Calculated properties

When Si on Hf's site next to a vacancy of O in monoclinic HfO2 in P21/c (on the O site with 3 Hf neighbours at a mean 2.08 Å, net spin 0 μB at charge 0 and 1 μB at charge -1) is calculated with HSE06 (remark: from an extrapolated curve; such values missed their lab check), the energy released on relaxing charge state -1 from the equilibrium geometry of charge state 0 to its own is 1.52 eV. When gaseous Cr(C2H4)(CO)4 (name: tetracarbonyl(ethylene)chromium) is calculated with binary-encounter-Bethe (BEB) theory on Hartree-Fock orbitals with an ωB97M-V threshold (remark: not checked against measurements), the electron-impact TICS at 8 eV is 0.0403 Å², the electron-impact TICS at 10 eV is 0.412 Å², the electron-impact TICS at 12 eV is 0.976 Å², the electron-impact TICS at 15 eV is 1.96 Å², the electron-impact TICS at 20 eV is 4.63 Å² and the electron-impact TICS at 30 eV is 10.4 Å². We ran r²SCAN on HSE06 geometries on Pd incorporated on the Si sublattice (PdSi) in 4H-SiC (4H polytype, charge 0, spin 1, on the hexagonal site of Si, about Cs symmetry, nucleus: C with 3 Si at 1.86 to 1.89 Å and 1 Pd at 2.03 Å, 2.03 Å from the atom with the most spin, mean of 2 alike) (remark: the ground state is unsure; in a test radical the isotropic part was over 25% off the all-electron value) and found that its isotropic ¹³C hyperfine coupling constant is 10.3 MHz and its anisotropic ¹³C HFC A_aniso (A∥ = A_iso + 2A_aniso) is 5.31 MHz. When an ordered monolayer of the amine C4H11N (R-NH2 → RNH2*, R = butyl) on bare WC(0001), ending in W (5.47 molecules per nm², 2 per cell) is calculated with optB88-vdW on rev-vdW-DF2 geometries (remark: not checked against measurements; noisy by about 0.05 eV), the φ (uncoated substrate) is 5.08 eV. We ran RPBE on r²SCAN geometries on the recoil ejection of H from the surface of initially bare Si(100), with buckled dimers (p(2×2)), then modified (added H: 3.4 per nm²) (kick along the outward normal to the H atom, which has 1 H-Si bond to the surface and is outermost, 1.18 nm² cell at 0 K) (remark: the same calculation in r2SCAN missed its lab check on differences between elements' cohesive energies) and found that its energy cost of removing a neutral hydrogen atom with all atomic positions fixed is 3.34 eV. We ran optB88-vdW on rev-vdW-DF2 geometries on an ordered monolayer of the carboxylic acid C5H10O2 (R-COOH → RCOO* + ½ H2, R = butyl) on bare θ-TaN(0001), Ta termination (3.84 molecules per nm², 2 per cell) (remark: this kind of calculation missed its lab check; such changes were mostly too negative; noisy by about 0.05 eV; a carboxylate has bent over, and binds through its carbon too) and found that its overlayer-induced change in work function ΔW is -2.22 eV. We ran ωB97M-V/SMD//B3LYP-D4 on the oxidative reaction of CH3C(O)OOH with the Ge–Ge linkage of GeH2(GeH3)–GeH3 (a molecular model of germanium) in aqueous medium (3 further explicit waters, etchant at 1 mol/L, one-step oxidation) (remark: this method missed its lab check; the change with temperature is unreliable; probably too high, as this functional overestimates saddles with a long O-O bond; ωB97M-V's barriers for Ge and SiGe are far above those from measured etch rates) and found that its log10 of the Eyring rate constant per bond (s⁻¹) at 80 °C and 1 M etchant is -10.1. We ran PBEsol ΔSCF on HSE06 geometries on an added F atom (bonded to 1 Si at 1.57 Å; 1.5 Å into the amorphous SiO2 from the interface) at an O vacancy with added 2 F (charge 0; 0.1 Å into the amorphous SiO2 from the interface) in a stack of monoclinic-phase (001) HfO2 on top of a-SiO2 (remark: atoms' shifts narrowly missed their lab check; one small model of the interface; atoms move off their sites) and found that its core-level F 1s binding energy (from the valence band maximum of monoclinic HfO2, calibrated to one measured line) is 684.26 eV. When C on O's site next to a vacancy of O in α-Al2O3 in R-3c (net spin 1 μB at charge -1 and 0 μB at charge -2, in a metastable form at charge -1) is calculated with HISS (remark: such barriers missed their lab check, and real ones can be far lower), the classical electron capture barrier at charge -1 from the configuration coordinate diagram is 0.96 eV and the Marcus electron-capture barrier, q = -1 is 1.01 eV. We ran LDA on r²SCAN+rVV10 geometries on a shorted FeCAP made of (001)-oriented Pca21 ZrO2 and (111)-oriented, titanium-terminated TiN electrodes (8 cation planes thick, rock-salt TiN strained to fit the film, abrupt single-domain model, polarization counted from cubic fluorite, with 1/2 N added for each outermost cation at its top interface, polarized toward the top interface) (remark: the same calculation in HSE06 missed its lab check) and found that its electron barrier height for polarization directed away from the interface is 0.76 eV, its electron barrier Φe at the interface with positive bound polarization charge is 0.40 eV, its hole SBH at the interface on the tail side of the polarization vector is 3.05 eV and its hole Schottky barrier height with polarization pointing toward the interface is 3.41 eV. We ran PBEsol on r²SCAN geometries on vacancy-assisted Ge migration in IrAl in No. 221 (on Al's site, paired with a vacancy of Al) (remark: the same calculation in r2SCAN missed its lab check; an upper bound) and found that its activation energy for diffusion with a frozen-in vacancy concentration is 2.08 eV. We ran optB86b-vdW on r²SCAN geometries on Ge impurity in Nb4N3 in No. 139 (rich limits set by the pure elements or spontaneous vacancies, ignoring other compounds) (remark: not checked against measurements; this route is in doubt) and found that its Q_int (equilibrium, Nb-rich, from the most stable site) is 4.41 eV and its Q_int (equilibrium, N-rich, from the most stable site) is 6.42 eV. When the ligand transfer F* + CF3COOH → CF3COO* + HF, which hands CF3COO to a top Zn atom (originally bonded to 4 F and 1 O) on surface-fluorinated wurtzite ZnO(10-10), θ(F) = 11.9 nm⁻² (1.34 nm² cell) is calculated with HSE06-D3(BJ)//r²SCAN+rVV10 (remark: r2SCAN+rVV10 missed its lab check on barriers; a lower path may exist; the barrier may be largely the molecule's release from another site; the saddle may be that of another motion; the surface is metastable, as it has a lower form), the forward activation barrier starting from the adsorbed reactant is 0.65 eV, the energy of the TS referenced to the separated reactants is -0.24 eV and the reverse activation energy from the adsorbed products is 0.30 eV. When the reaction CH2CHCHCH2* → CH2CHCHCH* + H* on Hf/N-terminated HfN(100) is calculated with harmonic transition-state theory on optB88-vdW//rev-vdW-DF2 (remark: the same calculation in rev-vdW-DF2 missed its lab check on barriers), the base-10 logarithm of the forward reaction rate constant in s⁻¹ at 200 °C is -3.6, the base-10 logarithm of the forward reaction rate constant in s⁻¹ at 300 °C is -0.7, the base-10 logarithm of the forward reaction rate constant in s⁻¹ at 400 °C is 1.4, the log10 kb (s⁻¹ per site, unit coverages) at 300 °C is 4.3 and the base-10 logarithm of the reactive sticking coefficient at 300 °C is 0.0. When an O atom (bonded to 3 In; to 4 In without the defect; 2.16 Å from the defect) at an O vacancy holding one H (charge +1; as H on metal; the missing O was bonded to 3 In; nearest metals In at 1.9 Å, In at 2.3 Å, In at 2.6 Å, Zn at 3.3 Å and Zn at 3.3 Å) in amorphous oxide of In and Zn in the atomic ratio 1:1 is calculated with LAK on r²SCAN geometries (remark: such values missed their lab check; a learned potential made the glass; includes a lasting rearrangement of the glass), the ¹⁷O C_Q is 5.73 MHz. When a Ga atom (bonded to 4 O at 1.81 to 1.86 Å) in amorphous oxide of In and Ga in the atomic ratio 1:1 (defect-free, quenched sample 8) is calculated with r2SCAN (remark: such values missed their lab check; a learned potential made the glass), the gallium-71 quadrupolar coupling C_Q is 16.4 MHz and the EFG tensor asymmetry is 0.63. We ran HSE06 on r²SCAN geometries on an O atom (neighbours In at 2.08 Å (which has 6 O), In at 2.11 Å (6 O), In at 2.13 Å (5 O); 2.84 Å from the defect) at an O vacancy holding one H (charge -1; as H on metal; the missing O was bonded to 2 In and 1 Ga; nearest metals In at 1.9 Å, In at 2.0 Å, Ga at 2.8 Å, In at 3.4 Å and In at 3.4 Å) in amorphous oxide of In and Ga in the atomic ratio 2:1 (remark: such values missed their lab check; a learned potential made the glass; it may ionize in a larger cell; metals trap two of the electrons, and in HSE06 such forms are almost never as stable as charge +1; includes a lasting rearrangement of the glass) and found that its ¹⁷O C_Q is 5.31 MHz and its EFG tensor asymmetry is 0.36. We ran HSE06 on r²SCAN geometries on an O atom (bonded to 4 Zn at 1.86 to 2.08 Å) in amorphous oxide of Ga and Zn in the atomic ratio 1:2 (defect-free, quenched sample 6) (remark: such values missed their lab check; a learned potential made the glass) and found that its ¹⁷O C_Q is 3.60 MHz. When an O atom (bonded to H and C; donating an H bond to O) of intact adsorbed 2,2,6,6-tetramethyl-3,5-heptanedione (enol) on (2×2)-O_hcp/Ru(0001) at θ_O = 0.25 (coverage 0.57 per nm²) is calculated with RPBE ΔSCF on r²SCAN+rVV10 geometries (remark: its lab check passed, but had no case like this), the O 1s core-level binding energy relative to EF (calibrated against one experimental peak) is 532.62 eV. We ran PBEsol ΔSCF on r²SCAN+rVV10 geometries on a surface N atom (bonded to 4 Al, and to W of the adsorbate; 0.8 Å below the adsorbate-free surface's top heavy atom) beside reacted W(NtBu)2(NMe2)2 (split into C10H24N3W (on Al and N) and C2H6N (on Al)) on bare AlN(10-10) surface (coverage 0.59 per nm²) (remark: its lab check passed, but had no case like this; other products may be lower) and found that its N 1s BE (vs. E_vac of the adsorbate-free surface, one-point calibration to experiment) is 401.69 eV and its N 1s binding energy shift relative to the substrate peak is 0.34 eV. When H3PO4-induced splitting of Zr(OH)2F-OZr(OH)3 (ZrO2 model cluster) at its Zr–O bond under aqueous conditions (3 further explicit waters, etchant at 1 mol/L, a path on which the metal first binds the new group) is calculated with ωB97M-V/SMD//B3LYP-D4 (remark: this method missed its lab check; the metal has fewer neighbors than in many solids, so may react far more easily than its film; the metal may hold too few waters; ωB97M-V's barriers on metals are below measured ones; forms with a further bridge, which can be much lower, were left out), the contribution of the gas-phase electronic energy to Δ‡G at T = 25 °C is 191.4 kJ mol⁻¹, the continuum solvation contribution to the Gibbs energy of activation at 25 °C is -136.2 kJ mol⁻¹, the ΔZPE‡ at 25 °C is -7.1 kJ mol⁻¹, the thermal enthalpy component of the free energy barrier at 25 °C is -1.6 kJ mol⁻¹ and the -TΔS term in the Gibbs free energy barrier at 25 °C is 2.9 kJ mol⁻¹. When the reaction La* + PEt3(g) → La(PEt3)* at a top La atom (originally bonded to 8 Cl) on LaCl3(10-10) slab (1.96 nm² cell) is calculated with r²SCAN+rVV10 (remark: not checked against measurements), the reaction energy of the ligand's uptake is -1.34 eV. When aqueous [Fe(C3H4N2)2(OH)(H2O)3]²⁺ (octahedral, sextet, ligand bound by 2 ring N, protonated at ring N ×2; ligand, in any protonation state: imidazole) is calculated with B3LYP-D4/C-PCM with no outer waters, the internuclear distance between the most positively charged H and the O bonded to it is 0.971 Å, the E_ZPE is 613.1 kJ mol⁻¹ and the Fe coordination number is 6. When Rh incorporated on the C sublattice (RhC) in Si2CN4 in No. 41 (with the pure elements as reservoirs) is calculated with HSE06 (remark: a hybrid suits this metal reservoir poorly; not checked against measurements), the defect formation enthalpy with the Fermi energy at midgap is 5.45 eV, the lowest-formation-energy charge state at midgap is 0.00 e, the E_form at the VBM (q = +1) is 3.78 eV, the E_form at the VBM (q = 0) is 5.45 eV, the E_form at the VBM (q = -1) is 8.35 eV and the E_form at the VBM (q = -2) is 12.23 eV.